Simulation summary

Task: estimate the transition-state theory on rev-vdW-DF2//r²SCAN+rVV10 result for the reaction C7H18NO2Si* + H* → C3H9N + C4H10O2Si* at a full inhibitor layer of (3-aminopropyl)triethoxysilane (bound by APTES + H* → SiC7H18NO2* + C2H6O; 1.4 per nm²) on amorphous SiO2 with 4.1 OH per nm² (1.45 nm² cell) (remark: r2SCAN+rVV10 missed its lab check on layers' densities and losses; a higher saddle may lie on the way; one patch of a glass that a learned potential made; the saddle covers only part of the step; the slab has a lower form).
Answer: log10(r_net / s⁻¹) per site at 150 °C, competing reactions neglected -14.2, log10(r_net / s⁻¹) per site at 250 °C, competing reactions neglected -8.8, log10(r_net / s⁻¹) per site at 350 °C, competing reactions neglected -5.2 and log10(r_net / s⁻¹) per site at 450 °C, competing reactions neglected -2.5